Calculated properties

* interfacial Ge in the Ru(0001)/Ti-TiN(111) coincidence interface (Ti-terminated TiN), substituting for Ru 1.2 Å from the interface plane, one solute atom per 1.01 nm², matched at 16:13 surface cells, rotated by 13.9°, TiN strained by 0.3% and 0.3%: r2SCAN (remark: not checked against measurements; an idealized interface, with no sites tried inside the TiN) segregation energy ΔE_seg from a bulk Ru substitutional site (negative if bound) -0.68 eV
* Ni at the [1-210](20-21) STGB in hcp Ru (tilt axis [1-210], boundary plane (20-21)), solute swapped for a Ru atom 2.2 Å from the plane of the boundary, one per 0.72 nm² of boundary area: r2SCAN (remark: this method missed its lab check) segregation energy ΔE_seg from a bulk Ru substitutional site (negative if bound) -0.18 eV
* In at the Ru(0001)/β-Si3N4(0001) coincidence interface, interfacial solute density of one atom per 1.58 nm², 25:3 surface cells in coincidence at 30°, Si3N4 side strained by 2.6% and 2.6%: PBEsol (remark: not checked against measurements; an idealized interface, with no sites tried inside the Si3N4) min E_seg vs. substitutional solute in bulk Ru (E_seg < 0: segregation favored) -1.69 eV
* Mn segregated to the coincidence interface between Ru(0001) and N-terminated TaN(0001) in the WC structure, interfacial solute density of one atom per 1.01 nm², 16:13 surface cells in coincidence at 13.9°, TaN side strained by 2.2% and 2.2%: RPBE (remark: not checked against measurements; an idealized interface, with no sites tried inside the TaN) min E_seg vs. substitutional solute in bulk Ru (E_seg < 0: segregation favored) -0.78 eV